crystal & system & theory & remark & nuclear quadrupole coupling constant C_Q of ⁶⁷Zn [MHz] & η (EFG) \\
\hline
indium zinc oxide (amorphous, 1 In per 2 Zn) & Zn atom (bonded to 4 O; 2.87 Å from the defect) at interstitial H (charge +1; as a hydroxyl; nearest metals Zn at 2.2 Å, In at 2.5 Å, In at 2.7 Å, Zn at 2.8 Å and Zn at 2.9 Å) & r2SCAN meta-GGA & such values missed their lab check; a learned potential made the glass & 21.3 & 0.65 \\